DFT results

## Au6Cu5 (space group Immm), (001) surface, 5.9 Å film
MACE-MPA-0 (machine-learned potential) results
surface energy γ: 0.92 J m-2